Calculated properties

At the rev-vdW-DF2 level, a 6-atom Zn cluster on 4H-SiC(0001), with one H on each top Si atom (unreacted with the surface) (remark: the same calculation in r2SCAN+rVV10 missed its lab check; a larger cell may hold a lower, longer shape) shows an energy change on going from the flat-lying to the heaped or upright form of -0.04 eV.
At the r2SCAN+rVV10 level, the reaction Se-Se + HCl → Se-Cl + H-Se of one molecule with one Se-Se bond in GeSe2 with an amorphous structure (at one 2.35 Å bond picked as typical, with the attacked Se bonded to 1 Se and 1 Ge, and the leaving Se to 1 Se and 1 Ge at an angle of 99° to the bond, in the product) (remark: a learned potential made the glass) shows a Bader charge on the attacked Se atom of 0.01 e, a net atomic charge of the leaving Se from Bader analysis of -0.28 e, a Bader charge on the Cl atom of the molecule of -0.36 e and a QTAIM charge of the transferred H atom of 0.06 e.
According to r2SCAN+rVV10, gadolinium-doped HfO2 in the polar Pca2_1 phase, Gd on 6.25% of cation sites with compensating V_O on 1.56% of O sites ((111) film, +1% biaxial strain, Hf30Gd2O63 SQS cell, homogeneous polarization switching with polar and spacer layers interchanged) (remark: another path to the same state is lower; 4f levels left out) has a transition-state cell volume normalised by the number of cation sites of 35.11 Å^3 and a calculated band gap (at the transition state) of 4.0 eV.
At the ωB97M-V/SMD//B3LYP-D4 level, the third TS of the aqueous TaO(OH)2-OTaO(OH)2 + HF reaction (Ta-O bond-breaking pathway, cluster model of Ta2O5) (3 further explicit waters, etchant at 1 mol/L, a path on which the metal first binds the new group; at this point: Ta-O breaks and H transfer) shows a WBI of the Ta–O bond to the leaving group of 0.06, an IAO net charge q(Ta) of the central atom of 1.98 e and a net atomic charge of the leaving O from IAO population analysis of -0.81 e.